Calculated properties

- Ba-doped polar orthorhombic ZrO2 (Pca2₁) with Ba on 3.12% of cation sites and charge-compensating vacancies on 1.56% of O sites, (001) film at 0% biaxial strain, one quasi-random Zr31BaO63 cell: DFT-LDA (remark: not checked against measurements) εr^S (static, mean) 24.9, low-frequency dielectric constant along the growth direction at constant strain 26.8, average high-frequency dielectric constant ε∞ 5.47, εa at fixed strain (static, long axis) 21.7, low-frequency dielectric constant along [010], clamped cell 26.2, εcc(0) at fixed strain, c being the polar axis 26.8
- monoclinic (P21/c) ZrO2 with In on 3.12% of the cation sites and Nb on 3.12% of the cation sites, stress-free, one quasi-random Zr30InNbO64 cell: GGA-PBEsol εr^S (static, mean) 21.0, smallest principal static relative permittivity, strain-clamped 17.1, intermediate principal value of the clamped static dielectric tensor 21.9, ε_max^S (static, largest principal value) 24.0
- tetragonal (P42/nmc) Hf0.5Zr0.5O2 with Bi on 18.8% of the cation sites and compensating vacancies on 4.69% of the O sites, stress-free, one quasi-random Hf13Zr13Bi6O61 cell: DFT-LDA (remark: the same calculation in r2SCAN+rVV10 missed its lab check; the tetragonal cell is distorted, and is tetragonal only on average) εr^S (static, mean) 36.8, smallest principal static relative permittivity, strain-clamped 32.9, intermediate principal value of the clamped static dielectric tensor 35.9, ε_max^S (static, largest principal value) 41.7
- Ruddlesden-Popper Sr3Zr2O7, (001) film at 0% biaxial strain, space group Cmc21, the ideal Ruddlesden-Popper cell's axes a ≤ b, single domain at 0 K and fixed strain: DFT-LDA (remark: not checked against measurements) mean zero-frequency dielectric permittivity ε(0) 25.5, static εr perpendicular to the film surface 18.2, static dielectric constant along a 29.1, static κ along the b axis 29.1, static k value in the c direction 18.2
- monoclinic (P21/c) Hf0.5Zr0.5O2 with uncompensated vacancies on 1.56% of the O sites, clamped to the polar phase's (111) plane at -2% biaxial strain, in its own lowest orientation, one quasi-random Hf16Zr16O63 cell: r²SCAN (remark: not checked against measurements; the monoclinic phase is strongly distorted) εr^S (static, mean) 21.1, low-frequency clamped dielectric constant normal to the film, long axis at about 55° and twofold axis at about 55° to the normal, normal within its acute angle 20.1, average high-frequency dielectric constant ε∞ 4.86, smallest principal static relative permittivity, strain-clamped 15.6, intermediate principal value of the clamped static dielectric tensor 20.8, ε_max^S (static, largest principal value) 27.0
- P21/c monoclinic phase of Hf0.5Zr0.5O2 with Ce dopants occupying 6.25% of cation sites, clamped to the polar phase's (001) plane at 0% biaxial strain, in its own lowest orientation, one quasi-random Hf15Zr15Ce2O64 cell: r²SCAN (remark: not checked against measurements) εr^S (static, mean) 19.8, strain-clamped static relative permittivity normal to the film, longest cell axis out of plane and unique twofold axis in plane 16.8, average high-frequency dielectric constant ε∞ 4.85, smallest principal static relative permittivity, strain-clamped 16.5, intermediate principal value of the clamped static dielectric tensor 21.2, ε_max^S (static, largest principal value) 21.9
- tellurium-doped HfO2 in the polar Pca2_1 phase, Te on 6.25% of cation sites, stress-free, one quasi-random Hf30Te2O64 cell: r²SCAN εr^S (static, mean) 22.9, εa at fixed strain (static, long axis) 21.1, low-frequency dielectric constant along [010], clamped cell 24.9, εcc(0) at fixed strain, c being the polar axis 22.7
- titanium-doped Hf0.5Zr0.5O2 in the polar Pca2_1 phase, Ti on 6.25% of cation sites, (111) film at -3% biaxial strain, one quasi-random Hf15Zr15Ti2O64 cell: DFT-LDA (remark: not checked against measurements) εr^S (static, mean) 22.8, low-frequency dielectric constant along the growth direction at constant strain 24.8, average high-frequency dielectric constant ε∞ 5.50, εa at fixed strain (static, long axis) 19.9, low-frequency dielectric constant along [010], clamped cell 24.4, εcc(0) at fixed strain, c being the polar axis 24.1
- anatase TiO2 with 4 Al for Ti and 2 O vacancies in 12 formula units, lowest arrangement found, stress-free, space group C2/c, the ideal anatase cell's axes a ≤ b, single domain at 0 K and fixed strain: DFT-LDA (remark: the same calculation in r2SCAN+rVV10 missed its lab check) mean zero-frequency dielectric permittivity ε(0) 15.8, static dielectric constant along a 15.2, static κ along the b axis 16.6, static k value in the c direction 15.7
- polar orthorhombic (Pca21) ZrO2, (111) film at -1% biaxial strain: GGA-PBEsol (remark: not checked against measurements) εr^S (static, mean) 25.5, low-frequency dielectric constant along the growth direction at constant strain 26.3, average high-frequency dielectric constant ε∞ 5.53, εa at fixed strain (static, long axis) 22.0, low-frequency dielectric constant along [010], clamped cell 27.8, εcc(0) at fixed strain, c being the polar axis 26.7
- P21/c-phase ZrO2 with 3.12% of cation sites Y, 3.12% of cation sites Ga and 1.56% of O sites vacant to compensate charge, stress-free, one quasi-random Zr30YGaO63 cell: DFT-LDA εr^S (static, mean) 19.4, smallest principal static relative permittivity, strain-clamped 16.6, intermediate principal value of the clamped static dielectric tensor 20.2, ε_max^S (static, largest principal value) 21.5
- Gd,Si-codoped polar orthorhombic (Pca2_1) HfO2 with Gd on 6.25% and Si on 3.12% of the cation sites and compensating vacancies on 1.56% of the O sites, stress-free, one quasi-random Hf29Gd2SiO63 cell: DFT-LDA εr^S (static, mean) 22.7, εa at fixed strain (static, long axis) 19.6, low-frequency dielectric constant along [010], clamped cell 24.0, εcc(0) at fixed strain, c being the polar axis 24.5
- tetragonal (P42/nmc) ZrO2 co-doped with 6.25 at.% La and 6.25 at.% Ta (cation basis), clamped to the polar phase's (001) plane at -2% biaxial strain, in its own lowest orientation, one quasi-random Zr28La2Ta2O64 cell: r²SCAN (remark: the same calculation in r2SCAN+rVV10 missed its lab check) εr^S (static, mean) 51.5, static ε33^S/ε0 (axis 3 along both the film normal and the fourfold axis) 21.9, smallest principal static relative permittivity, strain-clamped 21.5, intermediate principal value of the clamped static dielectric tensor 59.8, ε_max^S (static, largest principal value) 73.2
- a (110) superlattice of rock-salt MgO and CaO, 2 and 2 cation planes in turn, stress-free, space group Pmmn, pseudocubic axes a ≤ b, single domain at 0 K and fixed strain: DFT-LDA (remark: not checked against measurements; r2SCAN+rVV10 misses the rise in permittivity seen in real (Be,Mg)O films) mean zero-frequency dielectric permittivity ε(0) 20.0, out-of-plane static dielectric constant 12.1, static dielectric constant along a 12.4, static κ along the b axis 12.4, static k value in the c direction 35.0
- Sc-doped polar orthorhombic HfO2 (Pca2₁) with Sc on 12.5% of cation sites and charge-compensating vacancies on 3.12% of O sites, stress-free, one quasi-random Hf28Sc4O62 cell: r2SCAN+rVV10 εr^S (static, mean) 21.2, εa at fixed strain (static, long axis) 19.0, low-frequency dielectric constant along [010], clamped cell 21.3, εcc(0) at fixed strain, c being the polar axis 23.2
- tetragonal (P42/nmc) HfO2 co-doped with 3.12 at.% Lu and 3.12 at.% Ta (cation basis), stress-free, one quasi-random Hf30LuTaO64 cell: r2SCAN+rVV10 (remark: this method missed its lab check; the cell is held, and may deform if free; functionals disagree widely) εr^S (static, mean) 81.2, smallest principal static relative permittivity, strain-clamped 17.9, intermediate principal value of the clamped static dielectric tensor 86.6, ε_max^S (static, largest principal value) 139.2
- TiO2 in the rutile structure, (111) film at +3% biaxial strain, space group Cc, the ideal rutile cell's axes a ≤ b, single domain at 0 K and fixed strain: DFT-LDA (remark: the same calculation in r2SCAN+rVV10 missed its lab check; functionals disagree on how polar it is; the cell is polar, so this may be a frozen ferroelectric's response; undoped rutile TiO2 comes out much too soft) mean zero-frequency dielectric permittivity ε(0) 395, static εr perpendicular to the film surface 221, static dielectric constant along a 260, static κ along the b axis 260, static k value in the c direction 670
- tetragonal (P42/nmc) Hf0.5Zr0.5O2 co-doped with 3.12 at.% Sc and 3.12 at.% Ta (cation basis), stress-free, one quasi-random Hf15Zr15ScTaO64 cell: HSE (remark: the same calculation in r2SCAN+rVV10 missed its lab check; functionals disagree widely) εr^S (static, mean) 74.4, smallest principal static relative permittivity, strain-clamped 18.2, intermediate principal value of the clamped static dielectric tensor 88.6, ε_max^S (static, largest principal value) 116.5
- P21/c-phase HfO2 with 6.25% of cation sites Y, 3.12% of cation sites Si and 1.56% of O sites vacant to compensate charge, stress-free, one quasi-random Hf29Y2SiO63 cell: HSE εr^S (static, mean) 16.9, smallest principal static relative permittivity, strain-clamped 14.6, intermediate principal value of the clamped static dielectric tensor 16.9, ε_max^S (static, largest principal value) 19.2
- HfO2 in the monoclinic P21/c structure with 3.12% O-site vacancies, uncompensated, clamped to the polar phase's (111) plane at +2% biaxial strain, in its own lowest orientation, Hf32O62 cell: DFT-LDA (remark: not checked against measurements) εr^S (static, mean) 18.9, static εzz at fixed strain, z along the film normal, the long axis at about 55° and the twofold axis at about 55° to z, and z within the obtuse angle 19.5, average high-frequency dielectric constant ε∞ 5.72, smallest principal static relative permittivity, strain-clamped 15.8, intermediate principal value of the clamped static dielectric tensor 20.3, ε_max^S (static, largest principal value) 20.6
- cerium-doped Hf0.5Zr0.5O2 in the polar Pca2_1 phase, Ce on 25% of cation sites, stress-free, one quasi-random Hf12Zr12Ce8O64 cell: GGA-PBEsol εr^S (static, mean) 31.4, εa at fixed strain (static, long axis) 25.7, low-frequency dielectric constant along [010], clamped cell 31.3, εcc(0) at fixed strain, c being the polar axis 37.1
- P21/c monoclinic phase of ZrO2 with Ti dopants occupying 6.25% of cation sites, clamped to the polar phase's (111) plane at +1% biaxial strain, in its own lowest orientation, one quasi-random Zr30Ti2O64 cell: DFT-LDA (remark: not checked against measurements) εr^S (static, mean) 22.1, static εzz at fixed strain, z along the film normal, the long axis at about 55° and the twofold axis at about 55° to z, and z within the obtuse angle 23.4, average high-frequency dielectric constant ε∞ 5.64, smallest principal static relative permittivity, strain-clamped 18.9, intermediate principal value of the clamped static dielectric tensor 22.9, ε_max^S (static, largest principal value) 24.6
- tetragonal-phase Hf0.5Zr0.5O2 with space group P42/nmc, clamped to the polar phase's (011) plane at -2% biaxial strain, in its own lowest orientation, one quasi-random Hf16Zr16O64 cell: r²SCAN (remark: the same calculation in r2SCAN+rVV10 missed its lab check; the tetragonal cell is distorted, and is tetragonal only on average; functionals disagree widely) εr^S (static, mean) 24.3, out-of-plane static dielectric constant (constant strain, c axis in plane) 25.2, smallest principal static relative permittivity, strain-clamped 19.4, intermediate principal value of the clamped static dielectric tensor 25.2, ε_max^S (static, largest principal value) 28.3
- P42/nmc tetragonal ZrO2 containing 6.25% germanium on the metal sites, clamped to the polar phase's (001) plane at +2% biaxial strain, in its own lowest orientation, one quasi-random Zr30Ge2O64 cell: DFT-LDA (remark: the same calculation in r2SCAN+rVV10 missed its lab check; the tetragonal cell is distorted, and is tetragonal only on average) εr^S (static, mean) 23.6, out-of-plane static dielectric constant (constant strain, c axis in plane) 26.7, smallest principal static relative permittivity, strain-clamped 18.9, intermediate principal value of the clamped static dielectric tensor 25.2, ε_max^S (static, largest principal value) 26.9